Simulation summary

In2B3N5 [I-4m2], at 8 GPa; r2SCAN; volume per atom 8.8 A^3/atom
Cr2TiTa2C5 [R3m]; r2SCAN (remark: doubtful); volume per atom 10.2 A^3/atom